Computed values

Q: What does transition-state theory on RPBE with PBEsol's prefactor give for a single W atom adsorbed on a pseudomorphic Ti bilayer on Ta(110) (remark: not checked against measurements; the added element's arrangement is assumed; the prefactor is assumed, and may be tenfold off)?
A: The per-path rate constant for adatom exchange with a surface atom at 25 °C is 0.0011 s⁻¹, the per-path rate constant for adatom exchange with a surface atom at 100 °C is 1.5 s⁻¹, the per-path rate constant for adatom exchange with a surface atom at 250 °C is 5500 s⁻¹ and the per-path rate constant for adatom exchange with a surface atom at 400 °C is 520000 s⁻¹.

Task: estimate the transition-state theory on PBEsol result for a single Ta adatom on Au(111) under 3% of biaxial tension (remark: not checked against measurements; the adatom is metastable, as it's lower once it enters or rearranges the surface; the prefactor is assumed, and may be tenfold off; only a scale, as the barrier is under 3 kT).
Answer: per-path rate constant for adatom exchange with a surface atom at 100 °C 4.7e+11 s⁻¹, per-path rate constant for adatom exchange with a surface atom at 250 °C 1.5e+12 s⁻¹ and per-path rate constant for adatom exchange with a surface atom at 400 °C 3e+12 s⁻¹